Computed values

NbSeBr in F-43m, No. 216 by PBEsol => lattice parameter along the a axis 10.30 Å, ρ_calc 6.118 g/cm³, mean NN distance 2.605 Å, shortest interatomic distance 2.513 Å
LiRhB2 in P-6m2, No. 187 by r2SCAN => lattice parameter along the a axis 3.730 Å, c-axis lattice parameter 3.218 Å
Ge5Si7 in P3m1, No. 156, P_{Si} defect (site 6 of 7), 1 out of 21 by PBE => lattice parameter along the a axis 3.944 Å, c-axis lattice parameter 19.24 Å, ⟨d_NN⟩ (dopant site, 4-fold coordination) 2.400 Å, volumetric strain based on volume per atom -0.239 %
AgInSe2 (silver indium selenide) in P4/nmm, No. 129 by PBEsol => lattice parameter along the a axis 3.914 Å, c-axis lattice parameter 11.44 Å
ZrOS (zirconium oxysulfide) in P2_13, No. 198, Se_{S} defect, 1 out of 8 by PBE => lattice parameter along the a axis 5.761 Å, ⟨d_NN⟩ (dopant site, 11-fold coordination) 2.982 Å, volumetric strain based on volume per atom 0.862 %
SiSn in P6_3mc, No. 186 by r2SCAN => lattice parameter along the a axis 4.237 Å, c-axis lattice parameter 6.989 Å, ρ_calc 4.487 g/cm³, mean NN distance 2.600 Å, d_min (non-H atoms only) 2.600 Å
L10 AuAg in P4/mmm by PBE => lattice parameter along the a axis 2.909 Å, c-axis lattice parameter 4.209 Å, ρ_calc 14.21 g/cm³, mean NN distance 2.909 Å, shortest interatomic distance 2.909 Å
Sr2HfTiO6 in I4/m, No. 87 by PBEsol => lattice parameter along the a axis 5.599 Å, c-axis lattice parameter 8.050 Å